- TiPdCu (#107): r2SCAN meta-GGA average volume per atom 14.2 Å³/atom
- Ca$_2$Rh$_3$Co (#166): r2SCAN meta-GGA average DOS within approximately ±0.2 eV of the Fermi level 0.827 states/eV per atom, spin polarization P close to the Fermi level -31.42 %, highest spin moment of any atom 1.840 μ_B